DFT results

NiCu2Al (P4/mmm)
functional: SevenNet-l3i5 (machine-learned potential)
formation enthalpy: -0.31 eV/atom

Zr2TiS4Se2 (Cm), nanosheet, 1-layer slab
functional: HSE06+D3(BJ)
remark: doubtful: it includes the strain energy of another functional's geometry
formation enthalpy: -1.47 eV/atom

RbCuC2 (P4/mmm)
functional: optB88-vdW
remark: doubtful: it includes the strain energy of another functional's geometry
formation enthalpy: 0.23 eV/atom

In3Ga3SSe5 (Cm)
functional: mBEEF
remark: doubtful: it includes the strain energy of another functional's geometry
formation enthalpy: -0.58 eV/atom